DFT results

| Crystal | Space group | Case | Theory | Remark | Result |
|---|---|---|---|---|---|
| TiTa2Nb3Ge3 | R3 | - | MS1 | - | DOS within ~0.4 eV of E_F 0.511 states/eV per atom |
| AlSc5Mg4 | P4/mmm, #123 | cadmium on the magnesium site (14-fold site), 1/16 substitution | r2SCAN | - | DOS within ~0.4 eV of E_F 0.861 states/eV per atom |
| NiPt2Ir3 | P-1, #2 | - | HSE06 | - | DOS within ~0.4 eV of E_F 0.827 states/eV per atom |
| Al3AgLa3Ge2 | P31m, #157 | neutral germanium-site vacancy, supercell size: 27 atoms | rMS-RPBEl | - | DOS within ~0.4 eV of E_F 0.493 states/eV per atom |
| Au6PdCo2 | C2/m, #12 | - | HISS | - | DOS within ~0.4 eV of E_F 0.235 states/eV per atom; DOS spin polarization near E_F -4.38 %; maximum atom-resolved spin moment 2.042 Bohr magnetons |
| GeS | Amm2 | Sn substituting for Ge (4-fold site), 1 in 12 | HSE06 | - | DOS within ~0.4 eV of E_F 0.041 states/eV per atom |
| MgLaCoAl2 | P4/mmm | Pt substituting for Co, 1 in 8 | LDA | - | DOS within ~0.4 eV of E_F 0.461 states/eV per atom |
| Cr6SnSi | Pm-3 | - | LDA | - | DOS within ~0.4 eV of E_F 0.830 states/eV per atom |
| AlPdPt6 | P4/mmm, #123 | cobalt on the palladium site, 1/4 substitution | rVV10 | - | DOS within ~0.4 eV of E_F 0.960 states/eV per atom; DOS spin polarization near E_F -7.22 %; total spin magnetic moment of the cell 2.708 Bohr magnetons; maximum atom-resolved spin moment 1.960 Bohr magnetons |
| AgBaO2 | P4/mmm, #123 | neutral silver-on-barium antisite, supercell size: 32 atoms | r2SCAN | - | DOS within ~0.4 eV of E_F 0.331 states/eV per atom |
| BiYbBa2O6 | R-3, #148 | neutral barium-site vacancy, supercell size: 30 atoms | r2SCAN | doubtful | DOS within ~0.4 eV of E_F 1.142 states/eV per atom |
| SnCuAg2Se4 | I-4, #82 | - | PBEsol | - | DOS within ~0.4 eV of E_F 0.502 states/eV per atom |
| CuNi3CaB | P6/mmm, #191 | - | r2SCAN+rVV10 | - | DOS within ~0.4 eV of E_F 0.358 states/eV per atom |
| PtNi5Al6 | P4/mmm | neutral Ni vacancy (site 3 of 3), 48-atom cell | HSE06 | - | DOS within ~0.4 eV of E_F 0.295 states/eV per atom |
| V5BGe3 | P6_3/mcm, #193 | titanium on the vanadium site (8-fold site), 1/20 substitution | r2SCAN | - | DOS within ~0.4 eV of E_F 0.655 states/eV per atom |
| Ga2Cd2Au7 | C2/m, #12 | - | PBEsol | - | DOS within ~0.4 eV of E_F 0.289 states/eV per atom; highest zone-center phonon frequency of the computed cell 170.2 cm⁻¹ |
| Ni3Pt2CoFe2 | P4mm, #99 | - | PBEsol | - | DOS within ~0.4 eV of E_F 0.915 states/eV per atom; DOS spin polarization near E_F -52.19 %; maximum atom-resolved spin moment 2.978 Bohr magnetons |
| Ta12GeSe23 | P31m, #157 | - | HSE06+D3(BJ) | - | DOS within ~0.4 eV of E_F 0.543 states/eV per atom |
| NiAs-type CuSn | P6_3/mmc, #194 | silver on the copper site, 1/16 substitution | HSE06 | doubtful | DOS within ~0.4 eV of E_F 0.253 states/eV per atom |
| HfZr2TaSe8 | P2/m | - | HSE12 | - | DOS within ~0.4 eV of E_F 0.223 states/eV per atom |
| GaTi2C | R-3m, #166 | neutral gallium-on-carbon antisite, supercell size: 28 atoms | r2SCAN+SOC | - | DOS within ~0.4 eV of E_F 0.416 states/eV per atom |
| MgNi3 | P-4m2 | - | r2SCAN | - | DOS within ~0.4 eV of E_F 1.085 states/eV per atom |
| rock-salt YSe | - | - | HISS | - | DOS within ~0.4 eV of E_F 0.382 states/eV per atom |
| Bi2AuAs | R3m, #160 | - | optPBE-vdW | - | DOS within ~0.4 eV of E_F 0.436 states/eV per atom |
| Pd10SeS | P-1, #2 | - | PBEsol | - | DOS within ~0.4 eV of E_F 0.803 states/eV per atom; G_H 43.81 GPa; VRH Young's modulus 121.5 GPa; highest zone-center phonon frequency of the computed cell 301.6 cm⁻¹; Voigt-Reuss-Hill Poisson ratio ν_VRH 0.387; polycrystalline longitudinal sound velocity 4.623 km s⁻¹ |
| WZnAl2 | I-4m2 | neutral Zn-on-W antisite, 36-atom cell | r2SCAN | - | DOS within ~0.4 eV of E_F 0.190 states/eV per atom |
| Pt4TiSe10 | P-3m1, #164 | aluminum on the platinum site (site 1 of 2), 1/12 substitution | r2SCAN+D3(BJ) | - | DOS within ~0.4 eV of E_F 0.230 states/eV per atom |
| ZnHg2La | Fm-3m, #225 | indium on the zinc site, 1/8 substitution | PBEsol | - | DOS within ~0.4 eV of E_F 0.425 states/eV per atom |
| AlInSrGe2 | P3m1, #156 | thallium on the aluminum site, 1/9 substitution | r2SCAN | - | DOS within ~0.4 eV of E_F 0.115 states/eV per atom |
| CuSr2O2ClBr | I4mm, #107 | potassium on the strontium site (site 1 of 2), 1/10 substitution | r2SCAN+SOC | - | DOS within ~0.4 eV of E_F 0.155 states/eV per atom |
| RuVNb4 | P4/mmm, #123 | - | AM05 | - | DOS within ~0.4 eV of E_F 0.945 states/eV per atom |
| NiCu3 | I4/mmm | neutral H interstitial, 32-atom cell | vdW-DF2 | - | DOS within ~0.4 eV of E_F 0.482 states/eV per atom |